r²SCAN run on cubic boron monoarsenide [F-43m], H at an interstitial site, Cs geometry, charge q = +1 finished: bond length H-B (at the defect, 64-site cell, one k-point) = 1.255 Å, net spin moment = 0 μB